1. N4NbV3 (I4/mmm, no. 139): r2SCAN meta-GGA ΔEf -1.12 eV/atom
2. Ti2TaSn (Cmcm): r2SCAN meta-GGA ΔEf -0.31 eV/atom